DFT results

[DFT (r2SCAN)] α-Ga2O3 (space group R-3c), +4.5% shear strain between [11-20] and [1-100]: median of the energy distribution of optical transitions = 10.63 eV, energy relative to the unstrained structure = 6.866 meV per atom, shear stress τ = 5.097 GPa
[TASK] MgZrO3 (space group Amm2): median of the energy distribution of optical transitions = 9.953 eV
[DFT (r2SCAN)] W3MoO12 (space group I4mm): median of the energy distribution of optical transitions = 4.835 eV
[B3LYP] AgBaPO₄ (space group P-42₁m, tetragonal): median of the energy distribution of optical transitions = 12.87 eV
[DFT (r2SCAN)] tetragonal InTe (space group I4/mcm): median of the energy distribution of optical transitions = 3.224 eV
[DFT (r2SCAN)] Cs3H2F (space group P-3m1): median of the energy distribution of optical transitions = 10.11 eV, structural energy difference relative to the Cmcm form = -2.25 meV per atom
[SOGGA11] Ca5Bi2O2 (space group P4/mmm), +3.6% biaxial strain in the (001) plane, other dimensions held: median of the energy distribution of optical transitions = 3.689 eV, energy relative to the unstrained structure = 18.35 meV per atom, average in-plane stress (tensile positive) = 3.273 GPa
[r²SCAN+D4] CdI2-type SiS2 (space group P-3m1): median of the energy distribution of optical transitions = 6.910 eV, structural energy difference relative to the I4/mcm form = 93.27 meV per atom
[DFT (r2SCAN)] K2PbBr6 (space group I4/m): median of the energy distribution of optical transitions = 6.081 eV
[optPBE-vdW] ZrS₂O₆ (space group P-3m1, trigonal): median of the energy distribution of optical transitions = 7.311 eV
[mTASK] BiZnMgSbN₄ (space group Pc, monoclinic): median of the energy distribution of optical transitions = 5.847 eV
[DFT (r2SCAN)] Mg2FeH6 (space group Fm-3m): median of the energy distribution of optical transitions = 7.499 eV
[SCAN+rVV10] Rb2SnClBr5 (space group I4mm): median of the energy distribution of optical transitions = 8.416 eV
[DFT (r2SCAN)] Ag₃PO₄ (space group P-43n, cubic): median of the energy distribution of optical transitions = 8.294 eV
[DD-RSH-CAM] Ag₂LiCl₃ (space group Cmcm, orthorhombic): median of the energy distribution of optical transitions = 11.56 eV
[DFT-PBEsol] Zn₃BeTeS₃ (space group Ima2, orthorhombic): median of the energy distribution of optical transitions = 5.628 eV, relative energy vs. R3m ordering = 7.658 meV per atom
[DFT (r2SCAN)] pyrite-type GeN₂: median of the energy distribution of optical transitions = 8.701 eV
[rMS-RPBEl] AuCl₃ (space group P2₁/c, monoclinic): median of the energy distribution of optical transitions = 4.746 eV
[DFT (r2SCAN)] Pb₂H₃Cl (space group P-3m1, trigonal): median of the energy distribution of optical transitions = 4.439 eV
[DFT-PBEsol] GaAl₂InAs₂P₂ (space group Cm, monoclinic): median of the energy distribution of optical transitions = 4.070 eV
[r²SCAN+rVV10] HgPb₂O₂Cl₂ (space group C2/m, monoclinic), +2.4% biaxial strain in the (010) plane, other dimensions held: median of the energy distribution of optical transitions = 6.594 eV, energy relative to the unstrained structure = 5.120 meV per atom, average in-plane stress (tensile positive) = 1.717 GPa
[DFT (LDA)] GeH₄ (space group C2/c, monoclinic): median of the energy distribution of optical transitions = 4.887 eV
[G0W0+BSE] ZnMg₃CsPAs₂ (space group Pmm2, orthorhombic), -1.5% biaxial strain in the (010) plane: median of the energy distribution of optical transitions = 4.383 eV
[DFT (LDA)] GeS (space group P4/nmm): median of the energy distribution of optical transitions = 2.106 eV
[rSCAN] VSc₂AsO₈ (space group Amm2, orthorhombic), +2.25% biaxial strain in the (001) plane: median of the energy distribution of optical transitions = 7.625 eV
[r²SCAN+D3(BJ)] C₄O₆ (space group P2₁/c, monoclinic): median of the energy distribution of optical transitions = 10.67 eV
[mBJ] PbCd3S4 (space group Pm): median of the energy distribution of optical transitions = 6.245 eV
[MS0] chalcopyrite AgAlSe2 (space group I-42d): median of the energy distribution of optical transitions = 5.875 eV
[DFT (r2SCAN)] Cs2ReF6 (space group P-3m1): median of the energy distribution of optical transitions = 13.34 eV
[DFT (r2SCAN)] HfO₂ (space group Pa-3, cubic), on the lattice of PtO2: median of the energy distribution of optical transitions = 10.23 eV
[DD-r²SCANH] Sr₂SeI₂ (space group P-3m1, trigonal), on the lattice of Sr2TeI2 (remark: doubtful: the result may have an error that comes from the set-up or the analysis): median of the energy distribution of optical transitions = 8.461 eV
[TASK] Cs₄Te₃Se (space group Pm, monoclinic): median of the energy distribution of optical transitions = 6.874 eV